1. Ni5Mo [Cmmm], platinum dopant on a nickel site (site 3 of 3), 1 in 30: LDA density of states within about 0.4 eV of the Fermi level 1.063 states/eV per atom
2. B2 PdAl [Pm-3m]: LDA density of states within about 0.4 eV of the Fermi level 0.321 states/eV per atom
3. Nb2TaGe6 [C222], bismuth dopant on a germanium site (next to 5 Ge, 2 Nb and 3 Ta), 16.7% Bi: PBEsol density of states within about 0.4 eV of the Fermi level 0.388 states/eV per atom
4. In2Te [P-3m1], neutral In-on-Te antisite, 54-atom cell: r2SCAN+SOC density of states within about 0.4 eV of the Fermi level 0.289 states/eV per atom
5. CoRhP [P4/nmm], neutral cobalt vacancy, 24-atom cell: SOGGA density of states within about 0.4 eV of the Fermi level 0.840 states/eV per atom
6. CSnPb2 [Pmn21]: rev-vdW-DF2 density of states within about 0.4 eV of the Fermi level 0.428 states/eV per atom
7. Nb2SSe3 [P-6m2], neutral selenium vacancy (site 3 of 3), 36-atom cell: TPSS density of states within about 0.4 eV of the Fermi level 0.719 states/eV per atom
8. Hf3Co4Ge4 [C2/m], Ti substituting for Hf (6-fold site), 1 in 9: PBEsol density of states within about 0.4 eV of the Fermi level 0.706 states/eV per atom